Calculated properties

HSE06 on r²SCAN geometries gives an O atom (bonded to 1 In, 1 Ga and 1 Zn; 3.94 Å from the defect) at interstitial H (charge +1; as a hydroxyl; nearest metals Ga at 2.4 Å, Ga at 2.5 Å, In at 2.5 Å, In at 2.6 Å and Zn at 3.3 Å) in amorphous InGaZnO4 (remark: such values missed their lab check; a learned potential made the glass) an electric quadrupole coupling constant C_Q of the O-17 nucleus of 3.57 MHz.